formula; system; theory; remark; largest free energy barrier at 25 °C measured from the reactants or any preceding minimum [kJ/mol]; log₁₀(k_TST/s⁻¹) per bond (25 °C, [etchant] = 1 M)
the aqueous cleavage of the Si-Sn bond of SiF3-SnH3 (a cluster model of SiGeSn) by HF2⁻; 3 further explicit waters, etchant at 1 mol/L, associative path; LC-ωPBE-D3(BJ)/SMD//B3LYP-D4; "this method missed its lab check; rough, as its top isn't a saddle"; 26.7; 8.1
the aqueous cleavage of the Si-H bond of Si(SiH3)(OH)2-H (a cluster model of silicon) by F⁻; 3 further explicit waters, etchant at 1 mol/L, associative path; ωB97M-V/C-PCM//B3LYP-D4; this method missed its lab check; 57.5; 2.7